compound	symmetry	theory	remark	energy of mixing from Pd2P and Pd2Bi in the Cmc21 structure [meV/atom]
Pd8BiP3	Cm	PBEsol	doubtful: the cell and its end members may not have kept one structure	-15.74
Pd4BiP	Cm	PET-MAD-S 1.6 (machine-learned potential)	doubtful: the cell and its end members may not have kept one structure	12.66